3R-niobium disulfide, +1% [11-20] uniaxial strain by r2SCAN+D3(BJ) → average Fermi velocity 2.175 10⁵ m/s, strain energy 0.889 meV per atom, uniaxial stress (tension positive) 1.546 GPa
C3H6N2S (space group P21/c, no. 14), under 1 GPa by rVV10 (remark: doubtful: the cells may differ in a second way, such as a distortion that only some of them made, so their differences needn't come from the stated change; without LO-TO splitting) → ω_max(Γ) 3410 1/cm
Ca2SiSe4 (space group P21/m, no. 11) by MACE-MPA-0+D3(BJ) (machine-learned potential) (remark: without LO-TO splitting) → ω_max(Γ) 446 1/cm
intermetallic NiRhPdGa (space group F-43m, no. 216), +2% equibiaxial strain in (001) by TM → net magnetic moment μ 0.25 Bohr magnetons per atom